DFT results

- Th2CH2 [P-3m1]: DFT (r2SCAN) unscreened plasma energy of free electrons 3.58 eV, least unscreened plasma energy over polarisations 3.43 eV, lowest plasmon 14.19 eV, plasmonic quality −ε1/ε2 at 633 nm 0.13, sunlight absorbed by an opaque piece 54 %, daylight through a 10 nm film 48 %